We ran r²SCAN+rVV10 on C15H11NO4 (P-1, triclinic) and found that its elastic stiffness C24 is 6.5 GPa, its elastic stiffness C25 is 0.3 GPa, its elastic stiffness C26 is 2.1 GPa, its elastic stiffness C34 is 3.5 GPa, its elastic stiffness C35 is 4.8 GPa and its elastic stiffness C36 is 1.1 GPa. When CaMnP2O8 (C2/m, monoclinic) is calculated with r²SCAN+U, the elastic stiffness C46 is -19.2 GPa. We ran r2SCAN meta-GGA on Ta2S (Pbcm) and found that its elastic stiffness C11 is 352 GPa, its elastic stiffness C12 is 105 GPa, its elastic stiffness C13 is 80.0 GPa, its elastic stiffness C22 is 262 GPa, its elastic stiffness C23 is 103 GPa and its elastic stiffness C33 is 252 GPa. We ran r2SCAN meta-GGA on Mn2SmSi2 (I4/mmm, tetragonal) and found that its elastic stiffness C11 is 187 GPa, its elastic stiffness C12 is 43.4 GPa, its elastic stiffness C13 is 53.2 GPa, its elastic stiffness C33 is 171 GPa, its elastic stiffness C44 is 76.0 GPa and its elastic stiffness C66 is 64.3 GPa. We ran r2SCAN meta-GGA on Cu2PdSc2 (I4/mmm, tetragonal) and found that its elastic stiffness C11 is 156 GPa, its elastic stiffness C12 is 103 GPa, its elastic stiffness C13 is 86.7 GPa, its elastic stiffness C33 is 176 GPa, its elastic stiffness C44 is 46.8 GPa and its elastic stiffness C66 is 68.7 GPa. We ran r2SCAN meta-GGA on GaY6Se5 (C2/m, monoclinic) and found that its elastic stiffness C46 is 21.1 GPa. We ran r²SCAN+rVV10 on C20H22N4O6 (P-1, triclinic) and found that its elastic stiffness C11 is 14.4 GPa, its elastic stiffness C12 is 10.7 GPa, its elastic stiffness C13 is 12.0 GPa, its elastic stiffness C22 is 26.3 GPa, its elastic stiffness C23 is 9.2 GPa and its elastic stiffness C33 is 24.2 GPa. When Ba4Te3Se (Cmmm, orthorhombic) is calculated with r²SCAN+rVV10, the elastic stiffness C11 is 59.1 GPa, the elastic stiffness C12 is 9.9 GPa, the elastic stiffness C13 is 33.4 GPa, the elastic stiffness C22 is 82.6 GPa, the elastic stiffness C23 is 10.1 GPa and the elastic stiffness C33 is 58.7 GPa. We ran r2SCAN meta-GGA on TaLi5O5 (C2/c, monoclinic) and found that its elastic stiffness C44 is 63.5 GPa, its elastic stiffness C55 is 42.7 GPa, its elastic stiffness C66 is 52.5 GPa, its elastic stiffness C15 is 7.4 GPa, its elastic stiffness C25 is 0.9 GPa and its elastic stiffness C35 is -2.0 GPa. When Al4Ag (R-3m, rhombohedral) is calculated with r2SCAN meta-GGA, the elastic stiffness C11 is 152 GPa, the elastic stiffness C12 is 74.1 GPa, the elastic stiffness C13 is 67.9 GPa, the elastic stiffness C33 is 160 GPa, the elastic stiffness C44 is 46.7 GPa and the elastic stiffness C14 is -5.5 GPa. When C12H10Dy2O16 (P-1, triclinic) is calculated with r²SCAN+rVV10, the elastic stiffness C24 is 32.1 GPa, the elastic stiffness C25 is -1.4 GPa, the elastic stiffness C26 is 20.9 GPa, the elastic stiffness C34 is -8.0 GPa, the elastic stiffness C35 is -17.8 GPa and the elastic stiffness C36 is 7.7 GPa. When CdEr2S4 spinel is calculated with r2SCAN meta-GGA, the elastic stiffness C11 is 93.7 GPa, the elastic stiffness C12 is 59.3 GPa and the elastic stiffness C44 is 32.6 GPa. When NaAlTe2 (I4/mcm) is calculated with r²SCAN+rVV10, the elastic stiffness C11 is 29.6 GPa, the elastic stiffness C12 is 30.1 GPa, the elastic stiffness C13 is 11.1 GPa, the elastic stiffness C33 is 84.0 GPa, the elastic stiffness C44 is 14.5 GPa and the elastic stiffness C66 is 15.7 GPa. When Cu2SrGe (P63/mmc, hexagonal) is calculated with r2SCAN meta-GGA, the elastic stiffness C11 is 159 GPa, the elastic stiffness C12 is 56.5 GPa, the elastic stiffness C13 is 17.5 GPa, the elastic stiffness C33 is 99.6 GPa and the elastic stiffness C44 is 14.9 GPa. We ran r2SCAN meta-GGA on AlAu5Cu4 (P4/mmm, tetragonal) and found that its elastic stiffness C11 is 154 GPa, its elastic stiffness C12 is 154 GPa, its elastic stiffness C13 is 150 GPa, its elastic stiffness C33 is 182 GPa, its elastic stiffness C44 is 62.5 GPa and its elastic stiffness C66 is 72.6 GPa. We ran r2SCAN meta-GGA on Mg2BaSi2 (I4/mmm, tetragonal) and found that its elastic stiffness C11 is 115 GPa, its elastic stiffness C12 is 20.6 GPa, its elastic stiffness C13 is 29.9 GPa, its elastic stiffness C33 is 89.0 GPa, its elastic stiffness C44 is 55.5 GPa and its elastic stiffness C66 is 40.5 GPa. When Cu2GeTeS2 (Imm2, orthorhombic) is calculated with r2SCAN meta-GGA, the elastic stiffness C44 is 44.5 GPa, the elastic stiffness C55 is 40.5 GPa and the elastic stiffness C66 is 19.1 GPa. We ran r2SCAN meta-GGA on TaNbNi (Fmmm) and found that its elastic stiffness C11 is 364 GPa, its elastic stiffness C12 is 148 GPa, its elastic stiffness C13 is 136 GPa, its elastic stiffness C22 is 316 GPa, its elastic stiffness C23 is 195 GPa and its elastic stiffness C33 is 319 GPa. We ran r²SCAN+rVV10 on Bi2Sn2Au3 (C2/m, monoclinic) and found that its elastic stiffness C11 is 122 GPa, its elastic stiffness C12 is 59.9 GPa, its elastic stiffness C13 is 58.9 GPa, its elastic stiffness C22 is 95.6 GPa, its elastic stiffness C23 is 56.1 GPa and its elastic stiffness C33 is 85.7 GPa. We ran r2SCAN meta-GGA on Ti2ZrSr3O9 (P-3m1, trigonal) and found that its elastic stiffness C11 is 323 GPa, its elastic stiffness C12 is 106 GPa, its elastic stiffness C13 is 112 GPa, its elastic stiffness C33 is 305 GPa, its elastic stiffness C44 is 118 GPa and its elastic stiffness C14 is -9.4 GPa. We ran r2SCAN meta-GGA on AgVTeO5 (P21/c) and found that its elastic stiffness C46 is 1.6 GPa. We ran r²SCAN+U on VSbO2 (C2/m, monoclinic) and found that its elastic stiffness C44 is 30.2 GPa, its elastic stiffness C55 is 26.0 GPa, its elastic stiffness C66 is 62.2 GPa, its elastic stiffness C15 is 2.4 GPa, its elastic stiffness C25 is -4.7 GPa and its elastic stiffness C35 is -7.5 GPa. When NbVIr6 (P-6m2) is calculated with r2SCAN meta-GGA, the elastic stiffness C11 is 628 GPa, the elastic stiffness C12 is 198 GPa, the elastic stiffness C13 is 187 GPa, the elastic stiffness C33 is 681 GPa and the elastic stiffness C44 is 167 GPa. When Nb2Ta5Ti5 (P-1, triclinic) is calculated with r2SCAN meta-GGA, the elastic stiffness C24 is -0.5 GPa, the elastic stiffness C25 is 4.9 GPa, the elastic stiffness C26 is -6.3 GPa, the elastic stiffness C34 is -0.9 GPa, the elastic stiffness C35 is -5.1 GPa and the elastic stiffness C36 is 4.4 GPa.